Computed values

With DFT-HSE06, we obtain for an atomically thin sheet of ZrVSe2Te2 (+1.6% equibiaxial in-plane strain) a calculated band gap of 0.00 eV. Calculations on trigonal In2Ga2SSe3 (space group P3m1) with DFT (LDA) yield a calculated band gap of 0.25 eV.